CCSD(T)//ωB97X-D3(BJ) predicts that gaseous PtS (name: platinum monosulfide) (remark: not checked against measurements; includes a large, rough spin-orbit shift) has an E(neutral) − E(anion) with both at the neutral equilibrium geometry of 2.16 eV, an EA_adiab of 2.19 eV and a vertical detachment energy of the anion of 2.23 eV.
transition-state theory on HSE06-D3(BJ)//r²SCAN+rVV10 gives the reaction MoCl5 → MoCl4* + Cl* at a full inhibitor layer of butanethiol (bound by BuSH → C4H9S* + H*; 0.8 per nm²) on bare amorphous HfO2 substrate (cell footprint 1.19 nm², gas pressure set to 10 Pa) (remark: not checked against measurements; from a constrained structure, not a true saddle; its electronic state is in doubt; one patch of a glass that a learned potential made; with estimated vibrations) an Arrhenius activation energy of the reaction from the adsorbed state at 400 °C of 0.33 eV, a decadic logarithm of the rate coefficient in s⁻¹ for reaction out of the adsorbed state at 400 °C of 10.7, a lg(k_rev/s⁻¹), T = 400 °C of 8.0 and a log10 of the forward rate per site in s⁻¹ at 400 °C, ignoring the reverse reaction of 4.1.
r²SCAN+rVV10 gives the etch step (*O)3SiBr + H2O(g) → (*O)3Si(OH) + HBr(g) (H2O replacing Br) on α-cristobalite SiO2 cut along the (101) plane and hydroxylated to 4.9 Q³ Si–OH groups per nm² (1.63 nm² surface cell) a slab HOMO energy vs. vacuum after reaction, with any gas-phase product removed of -8.32 eV, a slab LUMO energy vs. vacuum after reaction, with any gas-phase product removed of -1.60 eV and a post-reaction outward dipole of the simulation cell minus that of the pre-reaction surface (any gas-phase product excluded) of 0.03 e Å.
r²SCAN+rVV10 predicts that acetylacetone (enol) adsorbed on amorphous Si3N4 with 4.3 NH2 and 4.3 NH per nm² (associative (non-dissociative) adsorption at 0.86 nm⁻²) (remark: one small patch, and a learned potential made the glass; the surface is metastable, as it has a lower form) has a minimum H-bond length, surface N-H···O (H···acceptor distance) of 2.20 Å.
RPBE//rev-vdW-DF2 gives the reaction Al(C2H5)3* → Al(C2H5)2* + C2H5* on Al-terminated θ-CuAl2(001) precovered with 1.1 dmap per nm² (1.83 nm² cell, dmap: 1-dimethylamino-2-propoxide) (remark: it may split as it lands; the saddle has no imaginary mode on a rigid slab; the saddle is mainly another motion than the bond's breaking) an activation energy from the adsorbed reactant of 0.41 eV.
CCSD(T)//ωB97X-D3(BJ) gives gas-phase ligand exchange between ScCl3 and SiH2Cl2 to form ScHCl2 and SiHCl3 (remark: not checked against measurements; its basis overbinds saddles with such heavy atoms, so the barrier is probably too low) an enthalpy of the singlet transition state for step 1 of 2 relative to the separated reactants at 298 K of 44.4 kJ mol⁻¹.
HSE06 on r²SCAN geometries gives an O atom (bonded to 4 In; 3.65 Å from the defect) at interstitial H (charge +1; as a hydroxyl; nearest metals Zn at 2.4 Å, In at 2.7 Å, In at 2.9 Å, Zn at 2.9 Å and In at 2.9 Å) in InGaZnO4 in the amorphous phase (remark: such values missed their lab check; a learned potential made the glass; includes a lasting rearrangement of the glass; the sign means little, as η is near 1) a ¹⁷O QCC (C_Q) of 2.69 MHz.
ωB97M-V//ωB97X-D3(BJ) predicts that the breakup of a free Te(CF3) molecule into atomic tellurium and CF3⁻ on electron capture (remark: not checked against measurements) has an E_th (thermochemical, 0 K) of 0.37 eV.